Formula	Space group	Theory	Result
KCe2NbO6	C2/m	r2SCAN+U	average net Bader charge per K atom 0.84 e; average net Bader charge per Ce atom 2.15 e; average net Bader charge per Nb atom 2.71 e; average net Bader charge per O atom -1.31 e
BaRh2Al5	Immm	DFT-r2SCAN	atomic volume 19.9 Å3/atom
Tl2Ag2UTe4	C2/m	r2SCAN+rVV10	mh* along b 0.62 m₀; effective hole mass along a direction 3° from the a axis 4.2 m₀; hole effective mass mh* at 3° from the (001) normal 9.0 m₀
CaHgF6	R-3	r2SCAN shifted to the HSE06 gap	refractive index n (λ → ∞) 1.80; electronic part of the relative permittivity (εel) 3.24; refractive index n (λ = 589 nm) 1.92; long-wavelength refractive-index anisotropy 0.050; double refraction for 589 nm light 0.064; absorption threshold for vertical transitions at α = 1 μm⁻¹ 3.33 eV
CsBa2Mn2F11	I4/mmm	r2SCAN+U	magnetic moment per atom 0.00 μB per atom
Sc6TeO12	R-3	DFT-r2SCAN	atomic volume 11.4 Å3/atom
LaNbRuGe2	I-4m2	DFT-r2SCAN	R(450 nm) 52 %; R(550 nm) 46 %; R(633 nm) 51 %; R(650 nm) 52 %
LaIr4Si2	P42/mnm	DFT-r2SCAN	ρλ along the worst axis 27.6 ×10⁻¹⁶ Ω m²